Calculated properties

ωB97X-D3(BJ) gives the post-reaction complex of the gas-phase protolysis MoF6 + N2H4 → Mo(NH2NH)F5 + HF (spin multiplicity 1) an entropy relative to the separated reactants at 298 K and 1 bar of -138.5 J/(mol K) and a Hirshfeld partial charge summed over the first reactant's atoms of -0.36 e.
r²SCAN-D4//ωB97X-D3(BJ) predicts that the gas-phase reaction e + PtCl(CO) → CO⁺ + PtCl + 2e (remark: not checked against measurements) has a thermochemical threshold at 0 K of 16.94 eV.
r²SCAN+rVV10 gives the reaction Cl(g) → Cl(surface) on bare Al(100) following chlorine adsorption, 12.6 × 10¹⁴ cm⁻² Cl added (surface area of 1.27 nm² per cell) (remark: this method missed its lab check; a rebuilt layer, which a real surface needn't reach) a mean energy of reaction for building up this coverage from zero of -3.71 eV.
HISS predicts that substitutional F at the O site in a-InGaZnO with In:Ga:Zn = 5:1:6 (avg. over sites) (remark: a learned potential made the glass; not checked against measurements; the sites that gave a value needn't be typical) has a reaction energy Er for occupying the vacant O site from ½F2 (charge state going from +2 to +1, electron chemical potential at the CBM, negative if downhill) of -4.91 eV.
PBEsol on HSE06 geometries predicts that the B–vacancy pair in diamond cubic Si [Fd-3m] (charge 0, spin 1/2, about Cs symmetry, nucleus: Si with 4 Si at 2.36 Å, 5.89 Å from the atom with the most spin) (remark: the isotropic part lacks core polarization) has a ²⁹Si Fermi contact term of -13.7 MHz and a ²⁹Si anisotropic hyperfine parameter b (with A∥ = a + 2b) of -1.19 MHz.
HSE06 on r²SCAN geometries predicts that an O atom (bonded to 4 In; 3.76 Å from the defect) at an O vacancy holding two H (charge 0; as two H on metals; the missing O was bonded to 1 In and 2 Zn; nearest metals Zn at 2.2 Å, In at 2.2 Å, Zn at 2.4 Å, In at 2.9 Å and Zn at 3.2 Å) in amorphous In-Ga-Zn oxide (In:Ga:Zn = 2:1:3) (remark: such values missed their lab check; a learned potential made the glass) has an oxygen-17 quadrupolar coupling C_Q of -1.85 MHz.
PBEsol on rescaled r²SCAN geometries (VASP) predicts that As_In at the ISF on the (111) plane in InSb [F-43m] (charge q = 0, vs. the same site in the bulk crystal) (remark: not checked against measurements; the reference site may not be converged) has a site energy at 0.5 Å from the fault center toward the cation face (hexagonal stacking) of -0.040 eV and a relative energy of the site in a hexagonally stacked layer 3.3 Å from the fault centre towards the anion-terminated face of -0.007 eV.
RPBE ΔSCF on r²SCAN+rVV10 geometries gives an Al atom (bonded to 3 C, and to 3 Ru of the surface) of intact adsorbed AlMe3 on uncovered (0001) face of ruthenium (adsorbed at a surface density of 0.99 × 10¹⁴ per cm²) (remark: its lab check passed, but had no case like this; its calibration, in a metal, may not carry over; at best metastable, as a reacted form is lower) a binding energy of the Al 2p3/2 photoemission line (zero at the Fermi level, calibrated using one measured line) of 72.63 eV.